First-principles data

Formula & Symmetry & Theory & Result \\
\hline
GaZnCuSe3 & C222_1, No. 20 & r2SCAN+rVV10 with the gap of HSE06, with independent particles & k_film(365 nm) 0.90; Re(ñ) of the film at 365 nm 2.88 \\
CdAu3 & Pm-3m, No. 221 & Meep, on r2SCAN & photomask dense-line image contrast 97.8 %; best focus (BF) difference between two pitches on the photomask 6.9 nm \\
ScCd2SbO6 & R3, No. 146 & HSE06 & computed bandgap 3.64 eV \\
CdHg2S3 & Cc, No. 9 & r2SCAN's bands fitted to HSE06's (with spin-orbit coupling) & HSE06+SOC band gap of the bands used 0.94 eV \\
MnBO3 & C2/c, No. 15 & r2SCAN+U with the gap of HSE06, with independent particles & k_film(365 nm) 0.75; Re(ñ) of the film at 365 nm 2.44 \\
Y3Sb2Te & P-3m1, No. 164 & r2SCAN & bulk elastic modulus 63 GPa \\
InSc2N & P6_3/mmc, No. 194 & r2SCAN & bulk elastic modulus 109 GPa \\
In2KSe2 & R-3m, No. 166 & r2SCAN+rVV10 & computed bandgap 0.00 eV \\